clean Cu(111) surface, surface Cu atom (bonded to 9 Cu, and to W of the adsorbate; 0.1 Å below the adsorbate-free surface's top heavy atom; one of 2 alike) beside the adsorbed product of the step W(CO)5* → W(CO)4* + CO* (earlier: W(CO)6 dissociates at its bond to CO), coverage 1.14 per nm² / r2SCAN on r2SCAN+rVV10 geometries (remark: the product may have lower forms) / Cu Bader charge (ground state) -0.09 e / Bader atomic charge q(Cu) in the core-hole final state, hole charge counted 0.41 e / max–min spread in initial-state Cu 2p3/2 chemical shifts among like atoms 0.24 eV